Computed values

subsurface interstitial C under the Al-terminated Al3Ti(110) surface, 1.4 C atoms/nm², most stable site up to 2.15 Å deep; rev-vdW-DF2; maximum host-atom displacement: 0.19 Å; host-lattice strain energy: 0.21 eV